{"compound": "CrCu4Se5", "space_group": "#160", "method": "r2SCAN+rVV10", "remark": "the magnetic order is undecided", "maximum local magnetic moment [Bohr magnetons]": 2.91, "saturation magnetic polarisation Js [T]": 0.16, "magnitude of the spin polarisation P at the Fermi energy [%]": 12, "energy advantage of parallel spin alignment over the best alternative arrangement [meV per magnetic atom]": 0.0}